Computed values

cubic La₄Mn₆O₁₉ [I23, no. 197] by r2SCAN+U -> plasma frequency ωp 0.45 eV, square root of the mean-square Fermi velocity 0.39 ×10⁵ m/s, λ × ρ0 105 ×10⁻¹⁶ Ω m², current spin polarization 100 %
tetragonal Y₂IrSi₂ [P4/mbm, no. 127] by r2SCAN meta-GGA -> plasma frequency ωp 3.22 eV, square root of the mean-square Fermi velocity 3.93 ×10⁵ m/s, λ × ρ0 19.4 ×10⁻¹⁶ Ω m², lowest plasma frequency ωp 3.15 eV, Drude plasma energy (maximum over directions) 3.25 eV, resistivity scaling figure of merit ρλ for the best axis 19.4 ×10⁻¹⁶ Ω m²
MnSAt [Pmmn] by r2SCAN+rVV10 -> plasma frequency ωp 2.34 eV, square root of the mean-square Fermi velocity 3.77 ×10⁵ m/s, λ × ρ0 40.8 ×10⁻¹⁶ Ω m², lowest plasma frequency ωp 0.45 eV, Drude plasma energy (maximum over directions) 3.09 eV, resistivity scaling figure of merit ρλ for the best axis 26.7 ×10⁻¹⁶ Ω m²
tetragonal SrCo₂As₂ [I4/mmm, no. 139] by r2SCAN meta-GGA -> plasma frequency ωp 3.24 eV, square root of the mean-square Fermi velocity 3.82 ×10⁵ m/s, λ × ρ0 19.0 ×10⁻¹⁶ Ω m², lowest plasma frequency ωp 2.86 eV, Drude plasma energy (maximum over directions) 3.42 eV, resistivity scaling figure of merit ρλ for the best axis 17.2 ×10⁻¹⁶ Ω m²
tetragonal La₂Au₄Ga₃Si [P4̄m2, no. 115] by r2SCAN meta-GGA -> plasma frequency ωp 4.62 eV, square root of the mean-square Fermi velocity 6.20 ×10⁵ m/s, λ × ρ0 15.0 ×10⁻¹⁶ Ω m², lowest plasma frequency ωp 3.30 eV, Drude plasma energy (maximum over directions) 5.15 eV, resistivity scaling figure of merit ρλ for the best axis 12.4 ×10⁻¹⁶ Ω m²
orthorhombic Nb₂PtN [Cmcm, no. 63] by r2SCAN meta-GGA -> plasma frequency ωp 3.95 eV, square root of the mean-square Fermi velocity 4.34 ×10⁵ m/s, λ × ρ0 14.6 ×10⁻¹⁶ Ω m², lowest plasma frequency ωp 1.69 eV, Drude plasma energy (maximum over directions) 5.44 eV, resistivity scaling figure of merit ρλ for the best axis 7.93 ×10⁻¹⁶ Ω m²
GdCuSi [P63/mmc] by r2SCAN meta-GGA -> plasma frequency ωp 3.25 eV, square root of the mean-square Fermi velocity 4.00 ×10⁵ m/s, λ × ρ0 21.6 ×10⁻¹⁶ Ω m², lowest plasma frequency ωp 2.25 eV, Drude plasma energy (maximum over directions) 3.65 eV, resistivity scaling figure of merit ρλ for the best axis 18.4 ×10⁻¹⁶ Ω m²
tetragonal RbMg₄Tl₅ [P4/mmm, no. 123] by r2SCAN meta-GGA -> plasma frequency ωp 5.99 eV, square root of the mean-square Fermi velocity 10.5 ×10⁵ m/s, λ × ρ0 16.0 ×10⁻¹⁶ Ω m², lowest plasma frequency ωp 2.29 eV, Drude plasma energy (maximum over directions) 7.16 eV, resistivity scaling figure of merit ρλ for the best axis 11.7 ×10⁻¹⁶ Ω m²
tetragonal Ta₃Nb₄Ru [P4/mmm, no. 123] by r2SCAN meta-GGA -> plasma frequency ωp 6.29 eV, square root of the mean-square Fermi velocity 5.35 ×10⁵ m/s, λ × ρ0 7.13 ×10⁻¹⁶ Ω m², lowest plasma frequency ωp 4.21 eV, Drude plasma energy (maximum over directions) 7.11 eV, resistivity scaling figure of merit ρλ for the best axis 5.54 ×10⁻¹⁶ Ω m²
cubic EuPt₄In [F4̄3m, no. 216] by r2SCAN meta-GGA -> plasma frequency ωp 3.49 eV, square root of the mean-square Fermi velocity 4.04 ×10⁵ m/s, λ × ρ0 17.7 ×10⁻¹⁶ Ω m², current spin polarization -3 %
trigonal CsCd₂F₆ [P3̄1m, no. 162] by r2SCAN meta-GGA -> plasma frequency ωp 0.34 eV, square root of the mean-square Fermi velocity 0.47 ×10⁵ m/s, λ × ρ0 217 ×10⁻¹⁶ Ω m², lowest plasma frequency ωp 0.11 eV, Drude plasma energy (maximum over directions) 0.41 eV, resistivity scaling figure of merit ρλ for the best axis 150 ×10⁻¹⁶ Ω m²
tetragonal SrCaMg₂Ni [P4/mmm, no. 123] by r2SCAN meta-GGA -> plasma frequency ωp 3.74 eV, square root of the mean-square Fermi velocity 5.13 ×10⁵ m/s, λ × ρ0 19.3 ×10⁻¹⁶ Ω m², lowest plasma frequency ωp 3.48 eV, Drude plasma energy (maximum over directions) 4.22 eV, resistivity scaling figure of merit ρλ for the best axis 15.6 ×10⁻¹⁶ Ω m²
orthorhombic Zr₂TaIr₃ [Immm, no. 71] by r2SCAN meta-GGA -> plasma frequency ωp 3.85 eV, square root of the mean-square Fermi velocity 5.66 ×10⁵ m/s, λ × ρ0 19.5 ×10⁻¹⁶ Ω m², lowest plasma frequency ωp 2.06 eV, Drude plasma energy (maximum over directions) 5.36 eV, resistivity scaling figure of merit ρλ for the best axis 10.5 ×10⁻¹⁶ Ω m²
U4Tc7Ge6 [Im-3m] by r2SCAN meta-GGA -> plasma frequency ωp 2.21 eV, square root of the mean-square Fermi velocity 2.67 ×10⁵ m/s, λ × ρ0 31.9 ×10⁻¹⁶ Ω m², current spin polarization -59 %
orthorhombic NiPdRhS₄ [Imma, no. 74] by r2SCAN meta-GGA -> plasma frequency ωp 2.83 eV, square root of the mean-square Fermi velocity 3.24 ×10⁵ m/s, λ × ρ0 21.4 ×10⁻¹⁶ Ω m², lowest plasma frequency ωp 2.47 eV, Drude plasma energy (maximum over directions) 3.24 eV, resistivity scaling figure of merit ρλ for the best axis 16.5 ×10⁻¹⁶ Ω m²
Yb2SnNbO6 [C2/m] by r2SCAN meta-GGA -> plasma frequency ωp 0.29 eV, square root of the mean-square Fermi velocity 0.17 ×10⁵ m/s, λ × ρ0 107 ×10⁻¹⁶ Ω m², lowest plasma frequency ωp 0.18 eV, Drude plasma energy (maximum over directions) 0.37 eV, resistivity scaling figure of merit ρλ for the best axis 66.6 ×10⁻¹⁶ Ω m²
Yb3SbBr3 [Pm-3m] by r2SCAN+rVV10 -> plasma frequency ωp 0.41 eV, square root of the mean-square Fermi velocity 1.93 ×10⁵ m/s, λ × ρ0 675 ×10⁻¹⁶ Ω m²
monoclinic Y₈PtGa₂ [C2/m, no. 12] by r2SCAN meta-GGA -> plasma frequency ωp 1.71 eV, square root of the mean-square Fermi velocity 2.15 ×10⁵ m/s, λ × ρ0 38.5 ×10⁻¹⁶ Ω m², lowest plasma frequency ωp 1.54 eV, Drude plasma energy (maximum over directions) 1.82 eV, resistivity scaling figure of merit ρλ for the best axis 34.8 ×10⁻¹⁶ Ω m²
hexagonal Zr₂PdAs₂ [P6₃/mmc, no. 194] by r2SCAN meta-GGA -> plasma frequency ωp 2.18 eV, square root of the mean-square Fermi velocity 4.91 ×10⁵ m/s, λ × ρ0 54.6 ×10⁻¹⁶ Ω m², lowest plasma frequency ωp 2.17 eV, Drude plasma energy (maximum over directions) 2.19 eV, resistivity scaling figure of merit ρλ for the best axis 54.0 ×10⁻¹⁶ Ω m²
La2RhZn3 [Pmm2] by r2SCAN meta-GGA -> plasma frequency ωp 3.60 eV, square root of the mean-square Fermi velocity 3.91 ×10⁵ m/s, λ × ρ0 16.1 ×10⁻¹⁶ Ω m², lowest plasma frequency ωp 3.46 eV, Drude plasma energy (maximum over directions) 3.76 eV, resistivity scaling figure of merit ρλ for the best axis 14.0 ×10⁻¹⁶ Ω m²
tetragonal Sr₂Pd₃Al₄Si [P4̄m2, no. 115] by r2SCAN meta-GGA -> plasma frequency ωp 4.46 eV, square root of the mean-square Fermi velocity 5.54 ×10⁵ m/s, λ × ρ0 14.7 ×10⁻¹⁶ Ω m², lowest plasma frequency ωp 1.96 eV, Drude plasma energy (maximum over directions) 5.29 eV, resistivity scaling figure of merit ρλ for the best axis 10.6 ×10⁻¹⁶ Ω m²
filled skutterudite PrOs₄P₁₂ by r2SCAN meta-GGA -> plasma frequency ωp 1.69 eV, square root of the mean-square Fermi velocity 2.40 ×10⁵ m/s, λ × ρ0 45.4 ×10⁻¹⁶ Ω m²
monoclinic La₃Zn₄Si₂ [C2/m, no. 12] by r2SCAN meta-GGA -> plasma frequency ωp 2.30 eV, square root of the mean-square Fermi velocity 2.71 ×10⁵ m/s, λ × ρ0 27.5 ×10⁻¹⁶ Ω m², lowest plasma frequency ωp 1.79 eV, Drude plasma energy (maximum over directions) 2.70 eV, resistivity scaling figure of merit ρλ for the best axis 21.1 ×10⁻¹⁶ Ω m²
trigonal Ba₂PtBi₆ [P3̄m1, no. 164] by r2SCAN+rVV10 -> plasma frequency ωp 3.51 eV, square root of the mean-square Fermi velocity 4.45 ×10⁵ m/s, λ × ρ0 20.3 ×10⁻¹⁶ Ω m², lowest plasma frequency ωp 2.94 eV, Drude plasma energy (maximum over directions) 3.76 eV, resistivity scaling figure of merit ρλ for the best axis 17.7 ×10⁻¹⁶ Ω m²
tetragonal ZrMn₂Ni₉ [P4/mmm, no. 123] by r2SCAN meta-GGA -> plasma frequency ωp 3.67 eV, square root of the mean-square Fermi velocity 3.39 ×10⁵ m/s, λ × ρ0 14.8 ×10⁻¹⁶ Ω m², lowest plasma frequency ωp 2.94 eV, Drude plasma energy (maximum over directions) 3.98 eV, resistivity scaling figure of merit ρλ for the best axis 12.7 ×10⁻¹⁶ Ω m²
orthorhombic YCo₂Zn₃ [Imma, no. 74] by r2SCAN meta-GGA -> plasma frequency ωp 3.83 eV, square root of the mean-square Fermi velocity 4.61 ×10⁵ m/s, λ × ρ0 17.7 ×10⁻¹⁶ Ω m², lowest plasma frequency ωp 3.32 eV, Drude plasma energy (maximum over directions) 4.44 eV, resistivity scaling figure of merit ρλ for the best axis 12.2 ×10⁻¹⁶ Ω m²
Ru2CrGa [Fm-3m] by r2SCAN meta-GGA -> plasma frequency ωp 3.23 eV, square root of the mean-square Fermi velocity 1.80 ×10⁵ m/s, λ × ρ0 10.5 ×10⁻¹⁶ Ω m²
rhombohedral SrCa₂Rh₃O₈ [R3m, no. 160] by r2SCAN meta-GGA -> plasma frequency ωp 0.35 eV, square root of the mean-square Fermi velocity 1.08 ×10⁵ m/s, λ × ρ0 474 ×10⁻¹⁶ Ω m², lowest plasma frequency ωp 0.05 eV, Drude plasma energy (maximum over directions) 0.43 eV, resistivity scaling figure of merit ρλ for the best axis 322 ×10⁻¹⁶ Ω m²
orthorhombic MgCoGe₂ [Cmcm, no. 63] by r2SCAN meta-GGA -> plasma frequency ωp 3.94 eV, square root of the mean-square Fermi velocity 5.14 ×10⁵ m/s, λ × ρ0 17.4 ×10⁻¹⁶ Ω m², lowest plasma frequency ωp 3.50 eV, Drude plasma energy (maximum over directions) 4.17 eV, resistivity scaling figure of merit ρλ for the best axis 15.1 ×10⁻¹⁶ Ω m²
cubic Ba₃CaPd [Pm3̄m, no. 221] by r2SCAN meta-GGA -> plasma frequency ωp 2.59 eV, square root of the mean-square Fermi velocity 4.48 ×10⁵ m/s, λ × ρ0 33.4 ×10⁻¹⁶ Ω m²
Mg3Ag6Zn [P21/m] by r2SCAN meta-GGA -> plasma frequency ωp 6.93 eV, square root of the mean-square Fermi velocity 10.8 ×10⁵ m/s, λ × ρ0 11.6 ×10⁻¹⁶ Ω m², lowest plasma frequency ωp 6.28 eV, Drude plasma energy (maximum over directions) 7.60 eV, resistivity scaling figure of merit ρλ for the best axis 9.88 ×10⁻¹⁶ Ω m²
monoclinic U₃Np₂PuN₆ [C2/m, no. 12] by r2SCAN meta-GGA -> plasma frequency ωp 1.66 eV, square root of the mean-square Fermi velocity 1.77 ×10⁵ m/s, λ × ρ0 34.7 ×10⁻¹⁶ Ω m², lowest plasma frequency ωp 1.41 eV, Drude plasma energy (maximum over directions) 1.90 eV, resistivity scaling figure of merit ρλ for the best axis 28.6 ×10⁻¹⁶ Ω m²